gas-phase dissociation AlH2(NHMe) → AlH2 + NHMe; r²SCAN-D4//ωB97X-D3(BJ) (remark: not checked against measurements); bond dissociation energy at 0 K 4.05 eV
gaseous FeI3, name: iron triiodide; ωB97M-V//ωB97X-D3(BJ); proportion of I 5p character in the vertically ionised molecular orbital 100 %; r_rms (ionized orbital, vertical ionization) 2.8 angstrom